Calculated properties

Fe₃Pt₂Pd (space group P4/mmm) (up-up-down spin configuration) was studied in r2SCAN meta-GGA, where its density of states within about 0.4 eV of the Fermi level equals 0.868 states/eV per atom, its spin polarisation near the Fermi level equals -22.86 %, its largest spin moment on one atom equals 3.293 μB and its energy relative to the parallel start equals 216.9 meV per Fe atom.
Within DFT (PBEsol), Cu₂Cr₃TaS₈ (space group R3̄m) (↑↑ spin arrangement) is found to have a density of states within about 0.4 eV of the Fermi level of 0.313 states/eV per atom, a spin polarisation near the Fermi level of 23.90 % and a largest spin moment on one atom of 2.457 μB.
WGa₁₂ (space group Im3̄) was studied in DFT-LDA, where its density of states within about 0.4 eV of the Fermi level equals 0.321 states/eV per atom.
Within DFT-LDA, C18H12N2Se2 (space group P-1) is found to have a density of states within about 0.4 eV of the Fermi level of 0.070 states/eV per atom.
Within DFT (PBEsol), Fe₆AlSnC₂ (space group I4/mmm) is found to have a density of states within about 0.4 eV of the Fermi level of 1.159 states/eV per atom, a spin polarisation near the Fermi level of -12.51 % and a largest spin moment on one atom of 0.150 μB.
Within MS0, K4NiO4 (space group C2/m) (no spin) is found to have a density of states within about 0.4 eV of the Fermi level of 0.974 states/eV per atom.
Nb₄V₄Ru₄Al₃Ga (space group P4̄3m) was studied in revTPSS, where its density of states within about 0.4 eV of the Fermi level equals 0.410 states/eV per atom, its spin polarisation near the Fermi level equals 2.99 % and its largest spin moment on one atom equals 2.143 μB.
Within HSE06 hybrid DFT, Ni₅Al (space group Pmmn) is found to have a density of states within about 0.4 eV of the Fermi level of 0.379 states/eV per atom, a spin polarisation near the Fermi level of -34.76 % and a largest spin moment on one atom of 0.766 μB.